| formula | space group | case | method | remark | total magnetic moment per atom [μB/atom] | observed |
|---|---|---|---|---|---|---|
| MgN2V | R-3m | ↑↓↑↓ spin stacking of (0001) planes | HSE06 | - | 0.00 | - |
| CaCl5Fe | C2/c | - | r2SCAN | not the ground state | 0.71 | - |
| full-Heusler AlCo2Fe | - | (110)-plane biaxial strain: +2.4% | WC | - | 1.24 | unstrained AlCo2Fe (Fm-3m): saturation moment per atom 1.38 μB (at 4.2 or 5 K) |
| AuCoO6Y2 | R-3 | - | PBEsol | - | 0.20 | - |